crystal & space group & functional & distance to the next valence band [eV] \\
\hline
Cs2 Ge1 S2 Te1 & C2/m & r2SCAN+rVV10 & 0.22 \\